DFT results

At the HSE06 level, hafnium-site niobium complexed with hafnium-site silicon in monoclinic hafnium dioxide (spin state with total moment 1 μB for defect charge 0 and 2 μB for defect charge -1, metastable form of the defect at charge -1) (remark: the host also self-traps holes; such energies were too low in their lab check) shows an Eem for hole capture at q = -1 (vertical, if radiative) of 4.11 eV.